DFT results

## gaseous MgCp(OtBu), name: (tert-butoxo)(cyclopentadienyl)magnesium
ωB97X-D3(BJ) results
magnesium–carbon distance (centre to ligand): 2.302 angstrom
d(Mg–O): 1.768 angstrom
Cp(centroid)–Mg–O: 180 deg